Computed values

Crystal  Space group  System  Functional  Remark  Result
MnGaSn  P4/nmm  -  MACE-MPA-0 (machine-learned potential)  -  elastic constant C44 39.75 GPa
TaFePb₂O₆  Fm3̄m, #225  neutral Pb vacancy, cell size N_atoms = 40  GGA-PBEsol  not the ground state; doubtful: the cell isn't fully relaxed  net spin moment of the cell 16.8 μB; largest spin moment on one atom 3.276 μB
Al₂CuCo  -  (110)-cut slab, around 10 angstroms thick, outermost aluminum swapped out for indium  r²SCAN  -  work function 4.3 eV
Ge4Si  I-4m2  neutral Ge vacancy (site 1 of 5), 50-atom cell, Si-rich  PET-OMat-S (machine-learned potential)  -  defect formation energy 3.4 eV
RuWN(100)  P4/nmm, #129  7.0 Å thick film  r²SCAN  -  work function 4.6 eV
hexagonal close-packed Al  -  neutral H in an interstitial position, 48-atom cell, μ_i = μ_i(pure element)  r²SCAN  doubtful: it includes the strain energy of another functional's geometry  defect formation energy 0.8 eV
eta2-CuAl(100)  -  18.7 Å thick film  r²SCAN  -  work function 3.9 eV
AlCu₄(0001)  R3̄m, #166  10.4 Å thick film  PET-OMat-S (machine-learned potential)  -  surface energy 1.4 J/m²